When aqueous [ZrF2(OH)2(H2O)2] (distorted octahedral, singlet) is calculated with B3LYP-D4/C-PCM with no outer waters, the bond distance between Zr and F is 2.009 Å, the Zr–O(hydroxo) bond length is 1.985 Å and the Zr–O(water) bond distance is 2.349 Å.